Calculated properties

formula  system  method  remark  result
4H-SiC(0001) with single-bilayer steps and hydrogen passivation everywhere but the reaction site  reaction PH2* → PH* + H* (decomposition of an adsorbed fragment; the group's H moves to a surface C atom that is two bonds from its site) at two neighbouring atoms of a step's edge (C-PH2 and bare C), 2.62 nm² slab cell  r2SCAN+rVV10  -  transition-state interatomic distance of the H–C bond made in the reaction 1.62 angstrom; R(P-H) in the transition-state geometry, bond broken 1.66 angstrom; lower bound on ν‡ (imaginary mode, absolute value) 1460 cm-1
SiOCH, modeled as methylated amorphous SiO$_{2}$ with 2.8 Si-CH$_{3}$ and 1.4 OH per nm²  reaction O-H* + BuCHCH2 → O-(BuCHCH2·H)* (BuCHCH2 = 1-hexene), lateral cell area: 1.45 nm²  r2SCAN+rVV10  one patch of a glass that a learned potential made; the slab may have a lower form  d$_{TS}$(H–C) of the bond formed in the reaction 1.19 angstrom; d$_{TS}$(C–O) of the bond formed in the reaction 2.27 angstrom; O–H separation at the saddle point for the bond that breaks 1.57 angstrom; lower limit on the imaginary-mode wavenumber at the TS 895 cm-1; ZPE correction to E$_{TS}$ (reference: separated reactants) -0.06 eV
hydroxylated monoclinic ZrO$_{2}$($\bar{1}$11) with 4.5 bridging OH/nm²  reaction O-H* + ZrCp(NMe2)3 → O-Zr(NMe2)3* + CpH (first ligand exchange), 1.33 nm² slab cell  r2SCAN+rVV10  the saddle covers only a later part of the step  transition-state interatomic distance of the H–C bond made in the reaction 1.44 angstrom; transition-state interatomic distance of the Zr–O bond made in the reaction 2.00 angstrom; R(O-H) in the transition-state geometry, bond broken 1.22 angstrom; TS bond length r(Zr–C), shortest of 5 bonds broken in the reaction 3.90 angstrom; TS bond length r(Zr–C), longest of 5 bonds broken in the reaction 5.51 angstrom; lower bound on ν‡ (imaginary mode, absolute value) 1100 cm-1
bare (110) face of molybdenum  reaction C6H9* + H2O → hexyne + OH* at a full inhibitor layer of 3-hexyne (bound by hexyne → C6H9* + ½ H2; 3.3 per nm²), lateral cell area: 1.54 nm²  r2SCAN+rVV10  -  d$_{TS}$(H–C) of the bond formed in the reaction 1.49 angstrom; O–H separation at the saddle point for the bond that breaks 1.21 angstrom; smallest of the 8 scissile carbon–molybdenum bond distances at the transition state 2.16 angstrom; longest carbon–molybdenum distance in the transition state among the 8 such bonds broken in the reaction 3.55 angstrom; lower limit on the imaginary-mode wavenumber at the TS 1386 cm-1; ZPE correction to E$_{TS}$ (reference: separated reactants) -0.02 eV